First-principles data

the third transition state in the aqueous oxidation of the Si-C bond of Si(OH)F2-CH2SiH3 (a cluster model of SiC or SiCO) by peracetic acid, 3 further explicit waters, etchant at 1 mol/L, multistep oxidation; at this point: C-O forms, Si-C breaks and O-O breaks / B3LYP-D4/C-PCM / r(Si–C_leaving) 2.000 angstrom / imaginary-mode frequency νi (magnitude) 563 cm-1
first transition state in the aqueous cleavage of the Si-C bond of SiF3-CH2Si(OH)3 (a cluster model of SiC or SiCO) by HF2⁻, 3 further explicit waters, etchant at 1 mol/L, associative path; at this point: Si-F forms and H transfer / B3LYP-D4/C-PCM / r(Si–C_leaving) 1.833 angstrom / imaginary-mode frequency νi (magnitude) 189 cm-1 / r(Si–F, forming) 2.246 angstrom / entering group–reaction centre–leaving group angle 86 degrees